Simulation summary

B3LYP-D4/C-PCM gives the third oxidation transition state of the In-As bond in the InAs model cluster In(OH)2(H2O)-AsH2 with aqueous H2O2 (1 further explicit water, etchant at 1 mol/L, multistep oxidation; at this point: In-As breaks) an internuclear distance of the scissile In–As bond to the leaving group of 3.248 angstrom and a magnitude of the imaginary wavenumber of 50 cm⁻¹.